crystal  symmetry  functional  shear modulus [GPa]  Young's modulus (Y) [GPa]  Poisson's ratio σ  mass density [g/cm³]  hydrostatic bulk modulus [GPa]  universal anisotropy index (5G_V/G_R + K_V/K_R − 6)
LaNiAu  C2/m  r²SCAN  11.7  33.6  0.44  9.85  83.7  11
La-Sc-Zn-Al compound LaScZnAl  F-43m  r²SCAN  38.6  95.7  0.24  4.94  61.8  1.4